First-principles data

| Compound | Space group | System | Functional | Result |
|---|---|---|---|---|
| FeMoPBi | #156 | - | PBEsol | density of states at the Fermi level 1.009 states/eV per atom; avg. Fermi velocity v_F 2.231 10⁵ m/s; degree of spin polarisation around E_F -50.96 %; max. atomic spin moment m_s 1.296 Bohr magnetons |
| Ba2TiSnO6 | #123 | +1.2% uniaxial strain along [001] | rigid-ion Morse (force field) | average volume per atom 13.5 Å³/atom |